With HSE06 ΔSCF on r²SCAN+rVV10 geometries, we obtain for a C atom (in a molecule with no bond to the surface; bonded to 3 H and C) of intact adsorbed BuNH2 on α-cristobalite SiO2(101) with 4.9 single silanols per nm² (coverage 0.61 per nm²) (remark: its lab check passed, but had no case like this) a C 1s binding energy (referenced to the vacuum level of the adsorbate-free surface, calibrated to one measured line) of 290.26 eV.